DFT results

Formula & Symmetry & Case & Functional & Remark & Result \\
\hline
α-Al2O3 & R-3c & interstitial Ni, net spin 1 μB at charge +1 and 0 μB at charge 0 & DD-r²SCAN & - & offset ΔQ of the potential energy curve minima for charge states +1 and 0 6.70 amu^½ Å; largest shift in atomic position between the relaxed +1 and 0 charge states 0.80 Å \\
4H-silicon carbide & - & C_Si–Vac_Si pair, on the hexagonal site of Si and the quasi-cubic site of Si, net spin 2 μB at charge -2 and 1 μB at charge -3 & DFT-r2SCAN & the spin is unsure & offset ΔQ of the potential energy curve minima for charge states -2 and -3 0.61 amu^½ Å; largest shift in atomic position between the relaxed -2 and -3 charge states 0.06 Å \\